DFT results

HSE06 ΔSCF on r²SCAN+rVV10 geometries run on surface-hydroxylated m-HfO2(-111) (2.3 OH_t and 2.3 OH_br per nm²), surface O atom (bonded to H and Hf, and to Zr of the adsorbate; level with the adsorbate-free surface's top heavy atom) beside intact adsorbed Zr(NMe2)4, coverage 0.76 per nm² (remark: its lab check passed, but had no case like this; at best metastable, as a reacted form is lower) finished: O 1s core ionization energy (relative to the vacuum level of the surface with no adsorbate, calibrated using one experimental peak) = 536.88 eV, O 1s BE shift from the substrate signal = 1.69 eV
PBEsol ΔSCF on r²SCAN+rVV10 geometries run on dehydrated amorphous SiO2 surface exposing strained silicon atoms and bearing 1.4 free OH groups per square nanometer, surface O atom (bonded to Si, and to Hf of the adsorbate; 0.1 Å above the adsorbate-free surface's top heavy atom) beside reacted HfCp2Me2 (split into C11H13Hf (on O) and CH3 (on Si)), coverage 0.69 per nm² (remark: its lab check passed, but had no case like this; one small patch, and a learned potential made the glass; the surface is metastable, as it has a lower form; other products may be lower) finished: O 1s core ionization energy (relative to the vacuum level of the surface with no adsorbate, calibrated using one experimental peak) = 536.49 eV, O 1s BE shift from the substrate signal = -1.69 eV